Cu5P2(110) surface [Ibam, #72], 10.2 Å thick by r2SCAN+D3(BJ)-ATM -> mean density of states in a window of roughly ±0.2 eV centred on EF 0.372 states/eV per atom
Pd5Te(010) surface [C2/m, #12], 7.9 Å thick by vdW-DF-cx -> mean density of states in a window of roughly ±0.2 eV centred on EF 0.707 states/eV per atom
ZrAuAl2 [Cmcm], (010) surface, 15.3 Å film by HSE06 -> mean density of states in a window of roughly ±0.2 eV centred on EF 0.456 states/eV per atom
Au4Ag5(110) surface [I4/mmm, #139], 6.1 Å thick by PBEsol (remark: doubtful: the k-mesh, or the interpolation on it, may be too coarse) -> mean density of states in a window of roughly ±0.2 eV centred on EF 0.319 states/eV per atom
Ta4Nb5 [I4/mmm] by r2SCAN+SOC -> mean density of states in a window of roughly ±0.2 eV centred on EF 1.365 states/eV per atom
RhAl8(110) surface [I4/mmm, #139], 11.9 Å thick by HSE06 -> mean density of states in a window of roughly ±0.2 eV centred on EF 0.442 states/eV per atom
Sc3GeS2, (001)-oriented film, around 11 Å thick, {110} surface in the parent cubic setting, substitutional Y on the outermost Sc sites by PBEsol -> mean density of states in a window of roughly ±0.2 eV centred on EF 0.409 states/eV per atom
Ag2Zn3Ga2(100) surface [C2/m, #12], 8.6 Å thick by HSE06 (remark: doubtful) -> mean density of states in a window of roughly ±0.2 eV centred on EF 0.262 states/eV per atom
MgLaPt2Al2 [P-3m1], (11-20) surface, 8.8 Å film by PBEsol -> mean density of states in a window of roughly ±0.2 eV centred on EF 0.580 states/eV per atom
La4HfAs5 [I4], (100) surface, 18.8 Å film by HSE06 (remark: doubtful) -> mean density of states in a window of roughly ±0.2 eV centred on EF 0.242 states/eV per atom
YbPb3(111) surface [Pm-3m, #221], 8.3 Å thick by r2SCAN+SOC (remark: doubtful) -> mean density of states in a window of roughly ±0.2 eV centred on EF 2.376 states/eV per atom
InGe6Te8 [R-3, #148], nanosheet, 2-layer slab by HSE12s -> mean density of states in a window of roughly ±0.2 eV centred on EF 0.467 states/eV per atom
Zr4AuIn3(110) surface [P4/mmm, #123], 6.6 Å thick by r2SCAN (remark: doubtful) -> mean density of states in a window of roughly ±0.2 eV centred on EF 0.909 states/eV per atom
Ag3Cu2(11-20) surface [R-3m, #166], 11.1 Å thick by LDA -> mean density of states in a window of roughly ±0.2 eV centred on EF 0.331 states/eV per atom
Y2SbTe(110) surface [P4/mmm, #123], 9.2 Å thick by PBEsol (remark: doubtful) -> mean density of states in a window of roughly ±0.2 eV centred on EF 0.380 states/eV per atom
VFe2Pt2, (001) film, about 8 Å thick ({110} on the underlying tetragonal axes), with Ir for the outermost Pt by PBEsol (remark: doubtful) -> mean density of states in a window of roughly ±0.2 eV centred on EF 1.232 states/eV per atom, spin polarization near the Fermi level -24.14 %, maximum atom-resolved spin moment 2.695 μ_B